Calculated properties

Ho14Si3As13 (P-3m1), element: Si by r2SCAN → surface energy of the most stable facet and termination 0.68 J m-2, WF of the most easily formed facet in its most stable termination 4.85 eV, exposed Si fraction on the most stable surface (top view) 85 %
NiAs-type IrSb by r2SCAN → surface energy of the most stable facet and termination 0.85 J m-2, WF of the most easily formed facet in its most stable termination 4.66 eV
CsSc7Ir6Pt2Al3Te2 (Pmmm) by r2SCAN → surface energy of the most stable facet and termination 0.26 J m-2, WF of the most easily formed facet in its most stable termination 0.85 eV
ordered Ba0.25Ca1.75N (P2_1/m) by r2SCAN+rVV10 → surface energy of the most stable facet and termination 0.44 J m-2, WF of the most easily formed facet in its most stable termination 2.27 eV
MgTi2ON2 (I4/mmm) by r2SCAN → surface energy of the most stable facet and termination 1.11 J m-2, WF of the most easily formed facet in its most stable termination 1.54 eV
YZr4N4 (I4/m) by r2SCAN → surface energy of the most stable facet and termination 1.46 J m-2, WF of the most easily formed facet in its most stable termination 2.73 eV
BaSc2OTe2 (P4/mmm) by r2SCAN → surface energy of the most stable facet and termination 0.47 J m-2, WF of the most easily formed facet in its most stable termination 2.39 eV
Sc6As5S (C2/m) by r2SCAN → surface energy of the most stable facet and termination 0.71 J m-2, WF of the most easily formed facet in its most stable termination 3.83 eV
BaLa2W6Si6C3 (P4/mmm) by r2SCAN → surface energy of the most stable facet and termination 0.15 J m-2, WF of the most easily formed facet in its most stable termination 2.23 eV
BaZr4Tc3As (P4/nmm) by r2SCAN → surface energy of the most stable facet and termination 0.24 J m-2, WF of the most easily formed facet in its most stable termination 2.28 eV
SrLaY4O8 (Pmn2_1) by r2SCAN → surface energy of the most stable facet and termination 0.85 J m-2, WF of the most easily formed facet in its most stable termination 2.85 eV
BaMn3Co8Si3P2 (P4/mmm) by r2SCAN → surface energy of the most stable facet and termination 0.60 J m-2, WF of the most easily formed facet in its most stable termination 2.45 eV